DFT results

| crystal | system | method | remark | result |
|---|---|---|---|---|
| gas-phase reaction Ag(hfac)(PMe3) → Ag(hfac) + PMe3 | hfac: hexafluoroacetylacetonato | ωB97M-V//PBE0-D3(BJ) | not checked against measurements | bond dissociation enthalpy (BDE) at 298 K 159.6 kJ/mol; ΔrG (298 K, 1 bar) 115 kJ/mol; ΔrG (500 K, 1 bar) 82 kJ/mol; ΔrG (700 K, 1 bar) 49 kJ/mol |
| SiF2(CH3)2(a) → SiF(CH3)2(a) + F(a) on the Mo(110) facet | - | RPBE//rev-vdW-DF2 | the reactant is unbound in this method, so this means little | activation energy from the adsorbed reactant 1.03 eV |
| neutral Zn atom interacting with a neutral Ge atom in vacuum | zero of energy at infinitely separated atoms, lowest electronic state obtained | scalar-relativistic MP2 | not checked against measurements | E_int at R = 1.2 Å 38.83 eV; E_int at R = 1.3 Å 24.61 eV; E_int at R = 1.4 Å 15.66 eV; E_int at R = 1.5 Å 9.907 eV; E_int at R = 1.6 Å 6.151 eV; E_int at R = 1.8 Å 1.820 eV |
| β-Si3N4(0001) with 6.0 NH2/nm² and 6.0 NH/nm² | band of the bend of NH bonded to two Si (mixed with the antisymmetric Si-N stretch of NH bonded to two Si; the higher in wavenumber of 2 such; one mode per cell) at the reacting site after the step N-H* + MoF6 → N-MoF5* + HF, lateral cell size 1.5 nm² | rev-vdW-DF2 | not checked against measurements; the product may have lower forms | IIR per cell (E ⊥ surface) 16 km/mol |
| nitrided SiO2/Si(001) | O atom (bonded to 2 Si at 1.60 to 1.61 Å with an angle of 133°; 5.4 Å into the amorphous SiO2 from the interface) in a stack | HSE06 | one small model of the interface | oxygen partial atomic charge (IAO scheme, ground state) -0.92 e |
| the reaction Hdmpd* → dmpd* + H* on Ru(10-11) | Hdmpd: 2,4-dimethyl-1,3-pentadiene, dmpd: 2,4-dimethylpentadienyl | r2SCAN+rVV10//rev-vdW-DF2 | the same calculation in rev-vdW-DF2 missed its lab check | activation energy from the adsorbed reactant 0.35 eV; transition-state energy referenced to the vapor-phase reactant -2.85 eV |
| amorphous SiO2 slab terminated with OH at an areal density of 4.1 nm⁻² | etch step (*O)3SiF + H2(g) → (*O)2SiHF + *OH (H2 breaking the Si-O back bond), Si site with initial bond lengths Si-F 1.58 Å and Si-O 1.60, 1.61, 1.63 Å, breaking the 1.63 Å bond, 1.45 nm² cell | transition-state theory on HSE06-D3(BJ)//r2SCAN+rVV10 with a CCSD(T) cluster correction | r2SCAN+rVV10 missed its lab check on barriers; one patch of a glass that a learned potential made; one site of one small amorphous model; the reference surface relaxed to a lower form; the surface is metastable, as it has a lower form | log10 of the reaction rate per free site in s⁻¹ from the gas phase at 1 Torr and 25 °C -41.2; log10 of the reaction rate per free site in s⁻¹ from the gas phase at 1 Torr and 250 °C -21.9; log10 of the reaction rate per free site in s⁻¹ from the gas phase at 1 Torr and 600 °C -11.7 |
| Mo native oxide, modeled as a-MoO3 with 4.1 OH/nm² | reaction [C2H3O2]* + Ru(tmm)(CO)3 → [C2H3O2]Ru(tmm)(CO)2* + CO (Ru(tmm)(CO)3 = tricarbonyl(trimethylenemethane)ruthenium) at a full inhibitor layer of acetic acid (bound by AcOH + OH* → C2H3O2* + H2O; 4.1 per nm²), less one molecule per cell,, A = 1.46 nm², P = 10 Pa | transition-state theory on rev-vdW-DF2//r2SCAN+rVV10 | not checked against measurements; a structure isn't fully relaxed; an unconfirmed saddle; one patch of a glass that a learned potential made; the reference layer relaxed to a lower form; with estimated vibrations | log10 of the rate constant from the adsorbed state in s⁻¹ at 250 °C -3.9 |